Calculated properties

[WC] VMoCo2Ni2 in C2 (remark: doubtful: it includes the strain energy of another functional's geometry): mixing energy relative to VMoNi4 and VMoCo4 in the C2/m structure = 4.714 meV/atom